DFT results

DFT (r2SCAN) gives monoclinic Ga8Ir2Rh (C2/m) a nearest-neighbour bond length d(Ir–Ga) of 2.54 Å and a nearest-neighbour bond length d(Rh–Ga) of 2.54 Å.
DFT (r2SCAN) gives orthorhombic SnCoTi (Pnma) a nearest-neighbour bond length d(Ti–Co) of 2.52 Å and a nearest-neighbour bond length d(Co–Sn) of 2.57 Å.